C vacancy near the interface of SiO2 on the (1-100) face of 4H-SiC, 1-O, 3-Si bonded site in 4H-SiC, 0.2 Å from interface 1 | HSE06 (remark: one site in one model; one charge is only metastable; the defect moves or rebonds away from this site; its rebonding leaves an atom further out short of a bond; not converged with the cell's size; this method missed its lab check) | vertical -2 → -1 trap level referenced to the VBM of 4H-SiC: 3.09 eV | relaxation energy after the vertical transition from charge -2 to -1: 0.66 eV | configuration-coordinate difference ΔQ between the -1 and -2 charge states: 1.7 amu^½ Å
hydroxylated monoclinic ZrO2(001), with 7.5 bridging OH per nm², band of the symmetric C-H stretch of CH3 bonded to Si (3 modes per cell) at the reacting site after the step O-H* + SiMe3(NMe2) → O-SiMe3* + HNMe2, 1.1 nm² cell | r2SCAN+rVV10 (remark: such values missed their lab check in r2SCAN+rVV10; the product may have lower forms) | lowest harmonic normal-mode frequency within the band: 3001 cm⁻¹ | harmonic wave number of the uppermost mode in the band: 3007 cm⁻¹
F interstitial in amorphous In-Ga-O (In:Ga = 1:5) | HSE06 (remark: a learned potential made the glass; not checked against measurements; a lower hop is often missed; one hop doesn't show how mobile it is) | SD of the lowest hop barrier over sites, F hopping at charge -1: 0.47 eV
otherwise H-covered Si(110), band of the bend of SiH bonded to Ge and two Si (mixed with the bend of SiH bonded to three Si; 3 modes per cell) beside the reacting site before the step SiH2Cl2(g) → SiHCl2* + H* (at two bonded surface atoms (bare Ge and bare Ge)), 1.3 nm² cell | r2SCAN+rVV10 | harmonic vibrational frequency (intensity-weighted average): 629 cm⁻¹ | harmonic wavenumber with deuterium substituted for hydrogen: 471 cm⁻¹